Calculated properties

Crystal & System & Theory & Clamped-ion elastic constant C33 [GPa] \\
\hline
sodium-doped HfO$_2$ in the polar Pca2_1 phase, Na on 6.25% of cation sites with compensating V_O on 4.69% of O sites & stress-free, one Hf$_{30}$Na$_2$O$_{61}$ SQS, monodomain, 1 = long axis, 3 = polarization direction with fluorite as the nonpolar reference & r2SCAN+rVV10 & 449 \\